First-principles data

AlB2As3 [I-4m2, No. 119], (100) face, 3.5 Å film | HSE12s | conduction band minimum below the vacuum level: 3.84 eV
BaHfWN4 [P2_1/m, No. 11], Se(N) (site 1 of 3), 1 in 16 | r2SCAN meta-GGA | lattice parameter a: 5.858 Å | lattice parameter b: 5.856 Å | c-axis lattice parameter: 7.376 Å | mean dopant–nearest-neighbour distance: 2.492 Å | volume change per atom: 4.091 %
BaPbCu4O4 [I-4m2, No. 119] | MACE-MPA-0 (machine-learned potential) | highest Γ-point phonon frequency of the simulation cell: 568.8 1/cm
GaAl3PAs3 [Amm2, No. 38], Ga(P)[0], 64-atom cell | HISS | calculated gap between the highest occupied and lowest unoccupied levels: 0.745 eV | total spin magnetic moment of the cell: 2 μB | maximum local spin moment: 0.299 μB